wurtzite AlN in P6$_3$mc, mercury replacing aluminum, charge -1, atom: Al with 4 N at 1.83 to 1.91 Å, 3.1 Å from the defect
functional: DFT-r2SCAN
Bader charge of Al (ground state): 2.40 e
change in the Bader charge of Al (from the perfect crystal): 0.00 e

zinc-blende GaP in F$\bar{4}$3m, vanadium replacing gallium, with the pure elements as reservoirs
functional: DFT-HSE06
remark: a hybrid suits this metal reservoir poorly; not checked against measurements
formation energy with Fermi level in mid gap: 0.15 eV
most stable charge with Fermi level in mid gap: 0.00 e
formation energy with Fermi level at valence band top (charge 0): 0.15 eV
formation energy with Fermi level at valence band top (charge -1): 1.76 eV

amorphous InGaZnO4 of low density (5.53 g/cm³), O atom (of a hydroxyl; neighbours In at 2.26 Å (which has 6 O), In at 2.30 Å (6 O), In at 2.46 Å (6 O); H at 0.970 Å; 0.97 Å from the defect) at interstitial H (charge -1; as a hydroxyl; nearest metals In at 2.5 Å, In at 2.7 Å, Zn at 2.7 Å, In at 2.7 Å and In at 2.9 Å)
functional: DFT-r2SCAN
remark: not checked against measurements; a learned potential made the glass; metals trap two of the electrons, and in HSE06 such forms are almost never as stable as charge +1; includes a lasting rearrangement of the glass; without the cell's charged background, about 0.2 eV higher per unit of positive charge; with the core hole its sign may differ
initial-state O 1s binding-energy shift (relative to its element's mean in the defect-free film): 0.29 eV
initial-state O 1s binding-energy shift (relative to the same atom without the defect): 0.20 eV

Ta substituting for Hf at the 180° domain wall on (010) in ferroelectric orthorhombic (Pca2_1) Hf$_{0.5}$Zr$_{0.5}$O$_2$, with the tetragonal pattern kept and the polar layers in register, cations ordered in planes that alternate along c, charge +1, defect at (0, 0, 0) of the non-polar parent's cell, one defect per 53 Å² of wall, wall moving with oxygen staying in its cation tetrahedron
functional: r2SCAN+rVV10
remark: not checked against measurements
barrier for the same area of wall without the defect: 0.141 eV

Ru in P6$_3$/mmc, exchange of a solute Al atom with a neighboring Ru vacancy, 2.7 Å jump with fractional vector 1, 1, 0
functional: RPBE + a wind-force scattering model
remark: the same calculation in r2SCAN missed its lab check; its sign is often wrong in transition metals
electron-wind coefficient K, the wind's effective charge times the resistivity (negative if pushed along the electron flow) (current along the jump): 68 μΩ cm

gas-phase dissociation Sn(OMe)4⁻ → Sn(OMe)3 + OCH3⁻
functional: ωB97M-V//ωB97X-D3(BJ)
remark: not checked against measurements
dissociation energy at 0 K: 2.74 eV

gas-phase ion-pair formation e⁻ + GaMe(iBu) → GaMe⁺ + iBu⁻ + e⁻
functional: CCSD(T)//ωB97X-D3(BJ)
remark: not checked against measurements
thermochemical threshold energy at 0 K: 9.06 eV

MoCl$_5$ + N$_2$H$_4$ → Mo(NH$_2$NH)Cl$_4$ + HCl (gas-phase protonolysis)
functional: ωB97X-D3(BJ)
reaction entropy at 298 K and 1 bar: -24.3 J/(mol K)
zero-point contribution to the reaction enthalpy: -9.1 kJ/mol

LuPt2Si in Pnma, r2SCAN structure, axes c < b < a
functional: HSE06 + Boltzmann transport with a constant mean free path
remark: not checked against measurements
transverse orbital magnetoresistance Δρ/ρ (averaged over three axes, with field times mean free path at 100 T nm): 1.9 %
transverse orbital magnetoresistance Δρ/ρ (averaged over three axes, with field times mean free path at 1000 T nm): 45 %
longitudinal orbital magnetoresistance Δρ/ρ (averaged over three axes, with field times mean free path at 100 T nm): 1.4 %
longitudinal orbital magnetoresistance Δρ/ρ (averaged over three axes, with field times mean free path at 1000 T nm): 35 %

gaseous AlHEt, name: ethylhydridoaluminium
functional: binary-encounter-Bethe (BEB) theory on Hartree-Fock orbitals with an ωB97M-V threshold
remark: not checked against measurements
total electron-impact ionization cross section at 8 eV: 0.214 Å²
total electron-impact ionization cross section at 10 eV: 0.703 Å²
total electron-impact ionization cross section at 12 eV: 1.30 Å²
total electron-impact ionization cross section at 15 eV: 2.44 Å²
total electron-impact ionization cross section at 20 eV: 4.77 Å²
total electron-impact ionization cross section at 30 eV: 7.69 Å²

an adlayer of atomic I on Si-terminated TiSi(210) (axes b < c < a), 0.97 nm² cell
functional: r2SCAN+rVV10//rev-vdW-DF2
remark: not checked against measurements; lies above a mixture of thinner and denser layers in rev-vdW-DF2
mean formation energy per adsorbate (2.1 per nm², against I2(g)): -1.66 eV

reaction 4 RuAl(s) + Ru(acac)2(CO)2(g) → 2 Al2O3(s) + 5 Ru(s) + 17/2 C(s) + 7/2 CH4(g), acac: acetylacetonate
functional: r2SCAN+rVV10//rev-vdW-DF2
remark: this method missed its lab check, putting depositions too far uphill
electronic reaction energy: -19.54 eV
reaction free energy with each gas at 1 bar (200 °C): -20.08 eV
reaction free energy with each gas at 1 bar (300 °C): -20.14 eV
reaction free energy with each gas at 1 bar (400 °C): -20.18 eV